First-principles data

[r2SCAN on r2SCAN+rVV10 geometries] freestanding ZrO2 membrane with (111) faces and 6 cation layers, derived from the polar oIII polymorph (Pca2_1), polar axis c, with 1 × (OH⁻ added on the positive face and H⁺ added on the negative face), doped with 1 Si for Zr per 46 Å² cell, dopants in the outermost cation layer at the polarization's negative face (remark: not checked against measurements; includes a lasting rearrangement of the host): solution energy (taking up α-cristobalite and giving off monoclinic ZrO2) = 0.787 eV per Si